First-principles data

* ordered Hf2Sb0.25As0.75 in Amm2: r²SCAN mean bond length at the Sb site for 9-fold coordination 2.888 Å